Q: What does HSE06 give for ordered Ba0.5Ca0.5ZnGe [P-3m1] (remark: doubtful: it includes the strain energy of another functional's geometry)?
A: The formation energy per atom is -0.56 eV per atom.